At the r²SCAN level, neutral $\mathrm{Te_{i}}$ in hexagonal Y$_{6}$AlTe$_{2}$ (P-62m, no. 189) (supercell size: 27 atoms, reference: pure elements) shows an E$_{form}$ of -0.36 eV.
At the r²SCAN level, monoclinic La$_{2}$Cu$_{7}$AgSi$_{4}$ (Cm, no. 8) shows a formation enthalpy of -0.38 eV per atom.
At the GGA-PBEsol level, the (11-20) facet of rhombohedral HfSnS$_{2}$ (R-3m, no. 166) (13.9 Å thick film) shows a DOS near E$_{F}$ (about ±0.2 eV) of 0.435 states/eV per atom.
According to GGA-PBEsol, $\mathrm{Ta_{Nb}}$ (next to 3 Hf, 3 Mo and 6 Nb) in trigonal Hf$_{3}$Nb$_{2}$Mo$_{3}$C$_{4}$ (P3m1, no. 156) (Ta doping level: 16.7%) has a DOS near E$_{F}$ (about ±0.4 eV) of 0.693 states/eV per atom.
At the LDA level, $\mathrm{Al_{S}}$ (site 2 of 3) in monoclinic TiS$_{3}$ (P2$_{1}$/m, no. 11) (1 of 24 replaced) (remark: doubtful) shows a net spin magnetisation per cell of 0.046 μ_B and a maximum site-projected spin moment of 0.009 μ_B.
At the LDA level, $\mathrm{S_{P}}$ (next to 4 Al) in orthorhombic Al$_{3}$BP$_{2}$As$_{2}$ (Pmm2, no. 25) (1 of 18 replaced) shows a calculated largest energy gap near the Fermi level of 0.682 eV and a calculated electronic gap between occupied and empty levels of 0.000 eV.
At the HSE06 level, $\mathrm{S_{N}}$ (next to 4 Sc and 1 Y) in orthorhombic YSc$_{2}$N$_{3}$ (Cmcm, no. 63) (1 of 18 replaced) (remark: doubtful: it includes the strain energy of another functional's geometry) shows a substitution energy E$_{sub}$ of 1.04 eV.
According to rVV10, a sheet of Sb4S2SeTe3 (Cm) (1 layer) has a cleavage energy E$_{cl}$ of 0.45 J m⁻².
At the r2SCAN+SOC level, the (001) facet of orthorhombic Au$_{6}$CuAl$_{2}$ (Fmmm, no. 69) (6.2 Å thick film) (remark: doubtful: it includes the strain energy of another functional's geometry) shows a γ$_{surf}$ of 1.12 J m⁻².
According to LDA, cubic Cs$_{2}$InCrI$_{6}$ (Fm-3m, no. 225) (remark: not the ground state) has a total magnetic moment per atom of 0.30 μB per atom.
According to HSE06, the (0001) facet of trigonal Pt$_{8}$Ag (P-31m, no. 162) (20.4 Å thick film) has a DOS near E$_{F}$ (about ±0.2 eV) of 1.031 states/eV per atom.
At the PET-OMat-S+D3(BJ) (machine-learned potential) level, a two-dimensional crystal of monoclinic InGaSe$_{3}$ (C2/m, no. 12) (1-layer slab) shows a cleavage energy E$_{cl}$ of 0.37 J m⁻².
At the GGA-PBEsol level, tetragonal RaFAt (P4/nmm, no. 129) shows a CBM effective mass of 0.19 mₑ.
According to LDA, tetragonal CuAlSeS (P-4, no. 81) has a calculated bandgap energy of 1.32 eV.
According to r²SCAN, the (11-20) facet of rhombohedral In$_{2}$CoNiSb$_{2}$ (R3m, no. 160) (4.3 Å thick film) has a work function φ of 4.39 eV.
According to LDA, $\mathrm{Si_{As}}$ (next to 2 Ga and 2 In) in orthorhombic In$_{3}$GaAs$_{3}$Sb (Pmm2, no. 25) (1 of 12 replaced) (remark: doubtful: it includes the strain energy of another functional's geometry) has a substitution energy E$_{sub}$ of 1.12 eV.
According to GGA-PBEsol, the (110) facet of cubic V$_{3}$W (Fm-3m, no. 225) (6.4 Å thick film) has a DOS near E$_{F}$ (about ±0.2 eV) of 1.376 states/eV per atom.
At the PET-OMat-S (machine-learned potential) level, orthorhombic VNiGe (Pnma, no. 62) shows a formation enthalpy of -0.35 eV per atom.
At the r²SCAN level, rhombohedral ScSiSe$_{3}$ (R-3, no. 148) (remark: doubtful: it includes the strain energy of another functional's geometry) shows a formation enthalpy of -1.22 eV per atom.
According to r²SCAN, hexagonal Mn$_{2}$Co$_{2}$SiGe (P-6m2, no. 187) has a total magnetic moment per atom of 1.20 μB per atom.
At the PET-OMAD-S (machine-learned potential) level, neutral $\mathrm{V_{Cu}}$ in trigonal Mg$_{3}$Y$_{3}$Cu$_{2}$Ga (P31m, no. 157) (supercell size: 27 atoms, reference: pure elements) shows an E$_{form}$ of 0.99 eV.
According to r²SCAN, the (001) surface of BaPtGa (P213) (3.4 Å film) has a γ$_{surf}$ of 0.82 J m⁻².
According to HSE06, monoclinic ZrTiGe$_{2}$O$_{8}$ (Cm, no. 8) has a calculated largest energy gap near the Fermi level of 4.589 eV and a calculated electronic gap between occupied and empty levels of 4.589 eV.
At the r2SCAN+D3(BJ) level, monoclinic Bi$_{2}$Sb$_{4}$SeTe$_{8}$ (Cm, no. 8) (remark: doubtful) shows a CBM effective mass of 0.15 mₑ.
According to r²SCAN, the (11-20) facet of rhombohedral Hf$_{3}$N$_{4}$ (R-3m, no. 166) (6.8 Å thick film) has a γ$_{surf}$ of 2.27 J m⁻².
According to LDA, a neutral Ni vacancy (site 4 of 7) in V2Ni13 (P-1) (30-atom cell) has a DOS near E$_{F}$ (about ±0.4 eV) of 1.279 states/eV per atom.
According to MGGAC, rhombohedral AgCrTe$_{2}$ (R-3m, no. 166) has a maximum site-projected spin moment of 3.258 μ_B.
At the HSE06 level, a neutral V-on-Ni antisite in Ni2VPO7 (Cm) (33-atom cell) shows a calculated largest energy gap near the Fermi level of 2.232 eV, a calculated electronic gap between occupied and empty levels of 2.232 eV, a net spin magnetisation per cell of 13 μ_B and a maximum site-projected spin moment of 1.770 μ_B.
According to r²SCAN, $\mathrm{Hg_{Ag}}$ in monoclinic MgAg$_{2}$SiSSe$_{3}$ (Cm, no. 8) (1 of 8 replaced) (remark: doubtful: a label or description may not fit the structure that was computed) has a ⟨d⟩ from the doped site to its 4 NNs of 2.812 Å.
At the LDA level, ZrPd6Bi (P4/mmm) shows a DOS near E$_{F}$ (about ±0.4 eV) of 0.437 states/eV per atom.
According to LDA, the neutral As vacancy (V(As)) in As1 Se3 Tl1 (P2₁) (40-atom supercell, referenced to the pure elements) (remark: doubtful: it includes the strain energy of another functional's geometry) has an E$_{form}$ of 1.03 eV.
According to rVV10, a two-dimensional crystal of tetragonal Hf$_{3}$Se$_{2}$ (I4/mmm, no. 139) (3-layer) has a cleavage energy E$_{cl}$ of 0.57 J m⁻².